DFT results

With LAK on r2SCAN geometries, we obtain for a Zn atom (bonded to 4 O; 3.94 Å from the defect) at an O vacancy (charge +2; the missing O was bonded to 1 In, 1 Ga and 2 Zn; nearest metals In at 2.2 Å, Ga at 2.4 Å, Zn at 2.4 Å, Zn at 2.5 Å and In at 3.6 Å) in a-InGaZnO₄ (cooling rate 270 K/ps) (remark: such values missed their lab check; a learned potential made the glass) a ⁶⁷Zn C_Q of 28.1 MHz.